Crystal & Symmetry & Method & Result \\
\hline
hexagonal Hg$_3$AsSe$_4$I & P6$_3$mc & r2SCAN+rVV10 & electron mass m* in the basal (ab) plane 0.19 m_0; electron effective mass along c 0.61 m_0 \\
Pr2GeBrCl & P3m1 & r2SCAN+rVV10 & electron mass m* in the basal (ab) plane 0.22 m_0; electron effective mass along c 0.85 m_0 \\
ZrSeSBr₂ & P1̄ & r2SCAN+rVV10 & effective mass of electrons at an angle of 5° to the crystallographic c axis 2.4 m_0; electron effective mass along an axis tilted 4 degrees from [1−10] 3.9 m_0; electron effective mass along an axis tilted 9 degrees from [11−1] 15 m_0 \\
BaBePH & P3m1 & r²SCAN & electron mass m* in the basal (ab) plane 0.68 m_0; electron effective mass along c 0.87 m_0 \\
MgMnP2O7 & P-1 & r2SCAN+U & electron effective mass along an axis tilted 21 degrees from [11−1] 0.50 m_0; electron effective mass along an axis tilted 15 degrees from [011] 0.52 m_0; electron effective mass along an axis tilted 10 degrees from [1−11] 0.56 m_0 \\
monoclinic PdRuO$_4$ & P2$_1$/c & r²SCAN & m$_e$* along b 1.9 m_0; effective mass of electrons at an angle of 4° to the crystallographic c axis 1.9 m_0; effective mass of electrons at an angle of 4° to the normal of the (100) plane 2.1 m_0 \\
K6ZnS4 & P63mc & r2SCAN+rVV10 & electron mass m* in the basal (ab) plane 0.41 m_0; electron effective mass along c 0.51 m_0 \\
hexagonal Mg$_2$ZnBN$_3$ & P6$_3$/mmc & r²SCAN & electron mass m* in the basal (ab) plane 0.22 m_0; electron effective mass along c 0.47 m_0 \\
rhombohedral K$_4$NaH$_5$ & R-3m & r²SCAN & electron mass m* in the basal (ab) plane 0.51 m_0; electron effective mass along c 0.60 m_0 \\
LiNbO3-type MgTiO$_3$ & - & r²SCAN & electron mass m* in the basal (ab) plane 2.9 m_0; electron effective mass along c 2.4 m_0 \\
monoclinic PdSnTe$_3$ & C2/m & r2SCAN+rVV10 & electron effective mass along an axis tilted 6 degrees from [10−1] 0.37 m_0; m$_e$* along b 0.59 m_0; electron effective mass along a direction 21° from the reciprocal axis c* 0.66 m_0 \\
trigonal C$_4$H$_{12}$Cl$_9$NW$_3$ & P-3m1 & r2SCAN+rVV10 & electron mass m* in the basal (ab) plane 12 m_0; electron effective mass along c 2.1 m_0 \\
monoclinic CsUOSe$_2$ & P2$_1$/m & r2SCAN+rVV10 & m$_e$* along b 8.8 m_0 \\
monoclinic Na$_3$LiPa$_2$Te$_6$ & C2/m & r2SCAN+rVV10 & electron effective mass along an axis tilted 2 degrees from [101] 7.3 m_0; electron effective mass along [10−1] 10 m_0; m$_e$* along b 14 m_0 \\
PbVOBr4 & C2 & r2SCAN+U+rVV10 & m$_e$* along b 1.4 m_0 \\
orthorhombic K$_2$GeAs$_2$ & Ibam & r2SCAN+rVV10 & electron effective mass along c 1.0 m_0; m$_e$* along a 1.2 m_0; m$_e$* along b 1.6 m_0 \\
rhombohedral TlAgCa$_2$Cl$_6$ & R3 & r2SCAN+rVV10 & electron mass m* in the basal (ab) plane 0.86 m_0; electron effective mass along c 1.6 m_0 \\
orthorhombic Ba$_2$TiSe$_4$ & Pnma & r2SCAN+rVV10 & m$_e$* along a 1.0 m_0; m$_e$* along b 1.5 m_0; electron effective mass along c 2.1 m_0 \\
C36H30Ge2O2 & P-1 & r2SCAN+rVV10 & m$_e$* along b 2.7 m_0; electron effective mass along an axis tilted 12 degrees from [1−11] 3.8 m_0; electron effective mass along an axis tilted 25 degrees from [10−1] 7.6 m_0 \\
Mn2TeS6 & C2/m & r2SCAN+rVV10 & m$_e$* along b 0.48 m_0; effective mass of electrons at an angle of 5° to the crystallographic c axis 1.1 m_0; effective mass of electrons at an angle of 5° to the normal of the (100) plane 7.9 m_0 \\
orthorhombic CaLaAgS$_3$ & Pnma & r²SCAN & m$_e$* along b 0.90 m_0; electron effective mass along c 3.0 m_0; m$_e$* along a 4.0 m_0 \\
rhombohedral Ba$_2$CdTeO$_6$ & R-3 & r²SCAN & electron mass m* in the basal (ab) plane 0.29 m_0; electron effective mass along c 0.28 m_0 \\
tetragonal C$_2$H$_{12}$N$_6$O$_8$S$_2$Zn & I-42d & r2SCAN+rVV10 & electron mass m* in the basal (ab) plane 0.65 m_0; electron effective mass along c 0.59 m_0 \\
Cs2K2OCl2 & I4/mmm & r2SCAN+rVV10 & electron mass m* in the basal (ab) plane 0.44 m_0; electron effective mass along c 0.53 m_0 \\